First-principles data

When Nb2Mn3Pd (No. 194) is calculated with HISS (remark: doubtful: it relaxed to a cell whose proportions differ from the given one's by over 8%), the calculated bandgap is 0.00 eV.
When 2H delafossite CuAlO2 is calculated with GGA-PBEsol, the calculated bandgap is 1.90 eV.
We ran HSE on Pt6GaSn (No. 225) (under 12 GPa pressure) and found that its calculated bandgap is 0.00 eV.
When NbMnPt4Al2 (No. 123) (constrained to the CrMnPt4Al2 lattice) is calculated with r²SCAN, the calculated bandgap is 0.00 eV.